Computed values

antipolar orthorhombic Pbca Hf0.5Zr0.5O2, epitaxial constraint: polar phase (111), biaxial strain -3%, orientation of lowest energy for this phase, 1 SQS, Hf16Zr16O64 / HSE06 on r²SCAN+rVV10 geometries (remark: not checked against measurements) / highest filled level relative to the polar Pca21 film's (aligned at the anions) -0.11 eV / lowest empty level relative to the polar Pca21 film's (aligned at the anions) -0.13 eV
polar Pca2₁ phase of ZrO2 with 6.25 cat.% Gd and compensating vacancies on 1.56% of O sites, epitaxial constraint: polar phase (111), biaxial strain +2%, orientation of lowest energy for this phase, 1 SQS, Zr30Gd2O63 / HSE06 on r²SCAN+rVV10 geometries (remark: not checked against measurements; 4f levels left out) / highest filled level relative to the polar Pca21 film's (aligned at the anions) 0.00 eV / lowest empty level relative to the polar Pca21 film's (aligned at the anions) 0.00 eV